compound, space group, method, remark, formation energy per atom [eV per atom]
BeHgCuTe3, Imm2, HSE06, doubtful: it includes the strain energy of another functional's geometry, -0.2